Computed values

We ran DFT-PBE on orthorhombic PdIr3GeSi [Pmma, orthorhombic] (at 12 GPa) and found that its volume is 14 Å³ per atom. We ran PET-OMAD-S (machine-learned potential) on orthorhombic FeSeS [Pmn21, orthorhombic] (+2.4% biaxial strain in the (100) plane) (remark: without LO-TO splitting) and found that its highest zone-center phonon frequency is 367 cm⁻¹. We ran DFT-r2SCAN on trigonal InAl2As3 [P3m1, trigonal] and found that its lowest optical phonon at the zone centre (negative if imaginary) is 51.43 cm⁻¹. When monoclinic ordered ZrSe1.5S0.5 [Cm, monoclinic] is calculated with PET-OMat-S+D3(BJ) (machine-learned potential), the volume is 24 Å³ per atom. We ran DFT-PBEsol on α-sodium metavanadate [C2/c, monoclinic] (+1% biaxial strain in the (100) plane) and found that its energy relative to the unstrained cell is 0.324 meV/atom and its mean in-plane stress, positive in tension is 0.547 GPa. We ran DFT-HSE06 on tetragonal SrFeCO2 [P4/mmm, tetragonal] (spins alternating (001) planes) and found that its largest spin moment on one atom is 2.448 μB. We ran DFT (LDA) on monoclinic Ga3AlP3As [Cm, monoclinic] (+3% biaxial strain in the (001) plane) and found that its volume is 21 Å³ per atom. When monoclinic ordered Sc0.5Al0.5N [C2/m, monoclinic] is calculated with mBJ, the calculated band gap is 1.9 eV.